LAK + Boltzmann transport with a constant mean free path run on Rh5B4 in P63/mmc, r2SCAN structure (remark: the same calculation in r2SCAN missed its lab check) finished: apparent charge-carrier density from the modulus of the mean Hall constant at 295 K = 2.19 ×10²² cm⁻³, carrier Hall mobility normalised to a mean free path of 1 nm at 295 K = 1.81 cm²/Vs
DFT (PBEsol) run on Cl substituting for Ni at the (101) twin boundary in MnP-type NiSi, one solute atom per 1.01 nm² (remark: not checked against measurements; the fracture surfaces are metastable) finished: Rice-Wang change in work of separation per solute atom, solute at its most stable site on either fracture surface (negative if embrittling) = -3.90 eV
rev-vdW-DF2 run on B2 ruthenium monosilicide finished: Δ_fH at T = 298 K within the harmonic approximation = -0.580 eV atom⁻¹
r²SCAN+rVV10 run on w-Al0.67Sc0.33N(0001) capacitor (W(110) electrodes, shorted, V = 0), 8 cation planes thick, ordered alloy with zigzag chains of the rarer cation, bcc W strained to fit the film, abrupt single-domain model, planes counted from the interface that the polarization points away from (remark: not checked against measurements) finished: average Bader charge of the cations in cation plane 7 = 2.22 e, average Bader charge of the cations in cation plane 8 = 2.08 e
ωB97X-D3(BJ) run on gaseous GeOI⁺, singlet, rearranged, cation of: iodooxogermanium finished: vibrational wavenumber in the harmonic approximation (mode 1 out of 3, lowest first) = 143 cm⁻¹, vibrational wavenumber in the harmonic approximation (mode 2 out of 3, lowest first) = 585 cm⁻¹, vibrational wavenumber in the harmonic approximation (mode 3 out of 3, lowest first) = 745 cm⁻¹
ωB97M-V//ωB97X-D3(BJ) run on gaseous Mo(C2H4)(CO)2⁺, cation of: dicarbonyl(ethylene)molybdenum (remark: a ground state's spin is unsure) finished: spin multiplicity of the ground state = 2
r²SCAN molecular dynamics run on clean Re(0001) surface, recoil ejection of Re from the surface, one recoil event of 11.34 eV, momentum normal to the surface and toward the vacuum, outermost Re held to the surface by 9 Re–Re bonds, 0.79 nm² cell at 0 K finished: maximum attractive force on the departing Re atom = 3.94 eV/Å, outward normal displacement of Re at peak force = 0.62 Å, polar ejection angle θ as the Re clears the surface = 1 °, tangential kinetic energy of the rhenium atom as it breaks free of the surface = 0.00 eV, slab kinetic energy at the moment of Re escape = 0.24 eV, maximum substrate atom displacement at the moment of Re escape = 0.13 Å
r²SCAN+rVV10 on r²SCAN geometries run on single Bi impurity atom in fluorosilicate glass (FSG) (SiOF) with 7% F, q = 0, average of the lowest-energy sites of the cells (remark: not checked against measurements; the glass is a bond-switching model) finished: solution energy with respect to elemental bulk Bi = 2.29 eV, formation energy with μ_Bi set to the energy of an isolated Bi atom = -0.25 eV
r²SCAN+rVV10 run on tetragonal P4mm KNbO3(001) ferroelectric capacitor with Ag(001) electrodes under short-circuit boundary conditions, 16 cation planes thick, ending in NbO2 below and KO above, fcc Ag strained to fit the film, abrupt single-domain model, polarized toward the top interface, reached by spontaneous reversal from the opposite polarity, planes counted from the interface that the polarization points away from (remark: not checked against measurements) finished: cation–anion polar displacement along the film normal in cation plane 7 = 0.20 Å, cation–anion polar displacement along the film normal in cation plane 8 = 0.15 Å, cation–anion polar displacement along the film normal in cation plane 9 = 0.20 Å, cation–anion polar displacement along the film normal in cation plane 10 = 0.15 Å, cation–anion polar displacement along the film normal in cation plane 11 = 0.20 Å, cation–anion polar displacement along the film normal in cation plane 12 = 0.15 Å
DFT (PBEsol) run on B1-SrO/B1-BaO (110) superlattice, 1 and 1 cation planes in turn, stress-free, space group P4mm, pseudocubic axes a ≤ b, single domain at 0 K and fixed strain (remark: not checked against measurements; functionals disagree on how polar it is; the cell is polar, so this may be a frozen ferroelectric's response) finished: cross-plane relative permittivity ε_r between applied fields of ±1 MV/cm = 47.3, P(1 MV/cm) − P(0) normal to the layers = 4.10 μC/cm2, stored energy density ∫E dP from 0 to 1 MV/cm normal to the layers = 2.04 J/cm³
LAK on r²SCAN geometries run on amorphous InGaO_x (In/Ga = 1/5), O atom (bonded to 2 In and 2 Ga at 1.86 to 2.36 Å), quenched sample no. 1, free of defects (remark: such values missed their lab check; a learned potential made the glass) finished: ¹⁷O QCC (C_Q) = -3.02 MHz
LAK on r²SCAN geometries run on amorphous InZnO_x (In/Zn = 1/3), O atom (bonded to 4 In; 3.81 Å from the defect) at interstitial H (charge -1; as H on metal; nearest metals Zn at 1.6 Å, Zn at 1.9 Å, In at 2.9 Å, Zn at 3.0 Å and Zn at 3.0 Å) (remark: such values missed their lab check; a learned potential made the glass; usually not the lowest form at this charge) finished: ¹⁷O QCC (C_Q) = -1.72 MHz
rev-vdW-DF2 run on MoO(NH)(OH)Cl adsorbate on the mixed molybdenum/nitrogen termination of beta-Mo2N(001) finished: intramolecular N–H bond length of the adsorbed species = 1.02 Å, maximum Mo-O bond length within the adsorbate = 2.10 Å, intramolecular O–H bond length of the adsorbed species = 0.98 Å
transition-state theory on PBE0-D3(BJ) run on gas-phase reaction Nb(NEt2)5 + NH3 → Nb(NH2)(NEt2)4 + HNEt2 (remark: not checked against measurements; the barrier from the reactants' complex may be much higher) finished: base-10 logarithm of the per-molecule reaction rate in s⁻¹ at 200 °C and p(co-reactant) = 100 Pa = -3.5, base-10 logarithm of the per-molecule reaction rate in s⁻¹ at 300 °C and p(co-reactant) = 100 Pa = -2.5, base-10 logarithm of the per-molecule reaction rate in s⁻¹ at 400 °C and p(co-reactant) = 100 Pa = -1.8
r2SCAN meta-GGA run on Ti3SiC2 in P63/mmc, Cu migration by the interstitial mechanism finished: q_Bader(Cu) at the transition state = -0.88 e, μ(Cu) at the transition state = 0.0 μ_B, relaxation volume at the saddle point = 9.6 Å3, closest Cu-Si contact in the saddle-point configuration = 2.16 Å, closest Cu-Ti contact in the saddle-point configuration = 2.44 Å
optB88-vdW//rev-vdW-DF2 run on an adlayer of atomic B on Ir(211), 1.09 nm² cell (remark: the surface itself rearranges; lies above a mixture of thinner and denser layers in rev-vdW-DF2) finished: average formation energy per adsorbate with respect to BH3 and H2 gases, 14.6 adsorbates/nm² = -1.22 eV, average formation energy per adsorbate with respect to BH3 and H2 gases, 16.4 adsorbates/nm² = -1.19 eV, average formation energy per adsorbate with respect to BH3 and H2 gases, 21.9 adsorbates/nm² = -1.09 eV
ωB97X-D3(BJ) run on gaseous ZnCl2(AsH3)⁺, doublet, in loosely held pieces, cation of: (arsine)dichlorozinc (remark: DFT may falsely share the charge between the ion's pieces) finished: Hirshfeld partial charge on zinc = 0.63 e, lowest Hirshfeld (stockholder) charge at any one chlorine centre = -0.20 e, most positive chlorine Hirshfeld atomic charge = -0.10 e, net Hirshfeld spin population at the Zn site = 0.01, lowest Hirshfeld spin population (N_α − N_β) on one Cl atom = 0.00, maximum Hirshfeld spin population on a single Cl atom = 0.23
RPBE//rev-vdW-DF2 run on CH2CHCHCH/θ-CuAl2(001) (Al-terminated) (remark: the same calculation in rev-vdW-DF2 missed its lab check) finished: formation energy w.r.t. CH4(g) + H2(g) = 4.66 eV
DFT (PBEsol) run on bare beta-Si3N4 (0001), band of the rock of CH3 bonded to N (the 2nd highest in wavenumber of 3 such; 6 modes per cell) at the reacting site after the step Hf(NEtMe)4 → Hf(NEtMe)3* + NEtMe*, cell area 1.5 nm² (remark: not checked against measurements; the product may have lower forms; rough, from few k-points) finished: IR intensity per cell summed over both in-plane directions = 180 km/mol
r2SCAN meta-GGA run on wurtzite AlN with hafnium substituted on 6.25% of cation sites and a compensating cation-vacancy concentration of 2.08% of cation sites, cell and ions relaxed to zero stress, single Al44Hf3N48 SQS cell (remark: the same calculation in r2SCAN+rVV10 missed its lab check) finished: in-plane optical dielectric constant (perpendicular to c) = 4.38, electronic dielectric constant along [0001] = 4.58
DD-r²SCAN run on low quartz (silica), sodium interstitial defect (Na_i), overall spin moment 1 μB when the defect charge is 0, 0 μB when it is -1, metastable arrangement when it is 0 (remark: one charge is never the lowest (negative U); such barriers missed their lab check, and real ones can be far lower) finished: E_b,n (classical, CC diagram, q = 0 before capture) = 0.16 eV, electron capture barrier from Marcus theory (initial charge state 0) = 0.02 eV, non-radiative hole-capture barrier by Marcus theory, starting from charge state -1 = 1.99 eV
RPA@PBEsol//r²SCAN+rVV10 run on SiCl4 on θ-TaN(0001) with a full NH layer in place of the next N layer, non-dissociative adsorption, θ = 1.12 nm⁻² (remark: not checked against measurements; an idealized termination) finished: E_slab+ads − E_slab − E_ads,free = -0.33 eV
HSE06+rVV10 on r²SCAN+rVV10 geometries run on lone tin atom on a free-standing one-layer 1H-MoS2 membrane with one vacant S column (two S atoms missing), adsorbed state, 79-atom supercell of the sheet finished: highest occupied eigenvalue aligned to the electrostatic vacuum potential on the atom's side = -5.79 eV, energy of the lowest unoccupied state referenced to the atom-side vacuum level = -4.75 eV
HSE06 hybrid DFT run on wurtzite gallium nitride, magnesium–vacancy complex (Mg_Ga–V_Ga), charge -1, spin 3/2, about C1 symmetry, nucleus: N with 3 Ga at 1.93 to 1.94 Å, 3.6 Å from the atom with the most spin finished: ¹⁴N HFC principal value A_ii (lowest in magnitude) = -0.50 MHz, principal component of A(¹⁴N) with the second-largest magnitude = -0.55 MHz, largest-magnitude principal value of the ¹⁴N hyperfine tensor = 37.0 MHz, core-polarization contribution to the ¹⁴N isotropic hyperfine coupling constant = -12.8 MHz